compound & space group & method & r2SCAN-BTE phonon thermal conductivity at 300 K, maximised over all directions [W/m·K] \\
\hline
PtSiSb & #61 & r²SCAN & 19.88 \\
neodymium aluminum borate & R32, No. 155 & r²SCAN & 10.12 \\
indium gallium arsenide (InGa$_{2}$As$_{3}$) & #9 & r²SCAN+rVV10 & 18.01 \\
zinc aluminum oxide (Zn$_{2}$Al$_{2}$O$_{5}$) & #160 & r²SCAN & 18.14 \\